AgAl(11-20) (P-6m2) (7.3 Å thick film) was studied in PBEsol, where its workfunction equals 4.2 eV. Within PBE, CoSiV(100) (Pnma) (11.9 Å thick film) is found to have a surface energy per unit area of 3.1 J m⁻². Within PBEsol, Bi2NbVO8 (I-4m2) is found to have a static dielectric constant ε_0 of 53. ordered In0.2Ga0.8P(11-20) (R3m) (5.9 Å thick film) was studied in PBEsol, where its surface energy per unit area equals 0.8 J m⁻². An ultrathin sheet of tetragonal tin monoxide (3-layer) was studied in LDA, where its calculated minimum direct band gap equals 1.796 eV. Experimentally, bulk SnO (P4/nmm) has a smallest direct gap of 2.27 eV. The neutral V_Mo defect (next to 2 S and 4 Se) in ordered MoS0.5Se1.5 (Imm2) (24-atom cell, μ_i = μ_i(pure element)) was studied in LDA (remark: doubtful: it includes the strain energy of another functional's geometry), where its formation energy E_f equals 6.0 eV. BeSe2Zn(110) (I-42d) (9.7 Å thick film) was studied in HSE06@PBE, where its calculated minimum direct band gap equals 3.502 eV. F4O8SbTa3 (Fmmm) was studied in SevenNet-0 (machine-learned potential), where its volume equals 15 Å³/atom. An ultrathin sheet of 1T-titanium diselenide (3-layer) was studied in PBE, where its workfunction equals 5.3 eV. Within PBE, the neutral V_Zr defect in O6SnSr2Zr (I4/m) (40-atom host supercell) is found to have an average outward displacement of the defect's nearest neighbors of 0.122 Å and a maximum change in position of a host atom of 0.173 Å. Within PBE, zinc blende cadmium sulfide(110) (F-43m) (8.3 Å thick film) is found to have an ionisation energy of 6.0 eV. Measurements on CdS (phase not stated) find an ionisation energy of 6.7 eV (single crystal, (110) face, 1x1 surface). Within PBE+D3, ordered Cd0.4Zn0.6S0.6Te0.4(11-20) (R3m) (6.1 Å thick film) is found to have an EA of 3.7 eV. Within PBEsol, CoFe3NiPd(010) (Cm) (3.6 Å thick film) is found to have a calculated bandgap energy of 0.0 eV. Within optB88-vdW, an ultrathin sheet of BiFS2Sr (P4/nmm) (2-layer) is found to have a cleavage energy of 0.6 J m⁻². Within PBE, ordered Cd0.5Zn0.5O(11-20) (P3m1) (3.4 Å thick film) is found to have a surface energy per unit area of 0.6 J m⁻². Within r²SCAN, the Al_Zn defect (site 5 of 6) in S4SeTeZn6 (P3m1) (4.17% Al-doped) is found to have a calculated largest spacing between adjacent energy levels near the Fermi level of 0.623 eV and a calculated energy separation between the highest filled and lowest empty states of 0.000 eV. Mo2Nb(10-10) (P-3m1) (5.3 Å thick film) was studied in PBEsol, where its calculated bandgap energy equals 0.0 eV. AuPt (P4/mmm) was studied in PBE, where its calculated density equals 19.50 g/cm^3, its ⟨d_NN⟩ equals 2.849 Å, its average distance from Au to its 12 nearest neighbors equals 2.869 Å and its average distance from Pt to its 12 nearest neighbors equals 2.869 Å. Within rSCAN, the neutral S_Te defect in ordered MgS0.25Se0.5Te0.25 (Cm) (32-atom host supercell) is found to have a calculated largest spacing between adjacent energy levels near the Fermi level of 2.746 eV and a calculated energy separation between the highest filled and lowest empty states of 2.746 eV. Within r²SCAN, the neutral H_i defect in HInO2 (Pmn21) (32-atom host supercell) is found to have a maximum change in position of a host atom of 0.461 Å. The neutral V_O defect (site 1 of 5) in ordered Mg0.125Zn0.875O (Amm2) (32-atom host supercell) was studied in r²SCAN, where its calculated largest spacing between adjacent energy levels near the Fermi level equals 2.128 eV and its calculated energy separation between the highest filled and lowest empty states equals 2.128 eV. Within PBEsol, ordered K0.5Na0.5I(11-20) (R-3m) (9.4 Å thick film) is found to have a surface energy per unit area of 0.2 J m⁻². The (10-10) surface of Ti2Ga (P63/mmc) (15.5 Å film) was studied in PBEsol, where its surface energy per unit area equals 2.3 J m⁻². Within PET-MAD-S 1.6 (machine-learned potential), ordered Hg0.75Zn0.25Se0.5Te0.25S0.25 (Pm) is found to have a compression modulus of 48 GPa.